We ran RPA@r2SCAN on MgO [F-43m] and found that its energy relative to the rock-salt phase is 154.7 meV atom⁻¹.

We ran RPA@r2SCAN on B2 CaO and found that its energy relative to the rock-salt phase is 500.0 meV atom⁻¹.